Computed values

crystal, symmetry, method, r2SCAN gap without the coupling [eV], observed
K3LaBi2S6, C2/m, r2SCAN, 2.68, -
Mg2BeBr6, C2/c, r2SCAN, 5.02, -
C16H24Cl2N2O4, P-1, r2SCAN, 1.83, -
SrAlF5, P21/c, r2SCAN, 8.43, -
Sr2InGaSe5, Cmc2_1, r2SCAN, 1.58, -
C18H14ClF3O2, P21, r2SCAN, 3.79, -
Ba2Sr(AsO4)2, R-3m, r2SCAN, 5.15, -
C15H11FO, Cc, r2SCAN, 2.58, -
ZnSnAsP, R3m, r2SCAN, 0.24, -
Hf2N2Se, P63/mmc, r2SCAN, 0.95, -
BaTe2, Pnma, r2SCAN, 0.71, -
hexagonal Bi2Ge2Te5, P-3m1, r2SCAN, 0.75, -
RuS2, Pnnm, r2SCAN, 0.97, RuS2 (Pa-3): band gap = 1.3 eV
Ba3Al2P4, C2/c, r2SCAN, 1.42, -
Sr2Cd(BO3)2, C2/m, r2SCAN, 3.90, -
Sr3GeSe4, Pmm2, r2SCAN, 1.42, -
AcP3N6, Ibam, r2SCAN, 1.93, -
AlSeBr7, Pc, r2SCAN, 2.43, -
Sr2HfZrO6, Fm-3m, r2SCAN, 4.11, -
TiSn9O20, C2/m, r2SCAN, 2.21, -
Na2ScGaBr6, R3, r2SCAN, 2.60, -
YAgMgF6, P4_2nm, r2SCAN, 3.40, -
CsNa2Sb, Pmmn, r2SCAN, 0.92, -
CaSnGe2O6, C2/c, r2SCAN, 1.97, -
CdGa4Sb4S, R3m, r2SCAN, 0.43, -
K2ZrSe3, Cmcm, r2SCAN, 1.50, -
C15H9BrN2O3S, P-1, r2SCAN, 2.24, -
TlCu7S4, P4/n, r2SCAN, 0.85, -
Cs(H3PO4)(H2PO4), P2_1/c, r2SCAN, 6.32, -
Cs2AuHCl6, I4/mmm, r2SCAN, 1.92, -
Tl2PbSiO4, Pmn2_1, r2SCAN, 2.08, -
Ra2CaSeO6, Fm-3m, r2SCAN, 2.73, -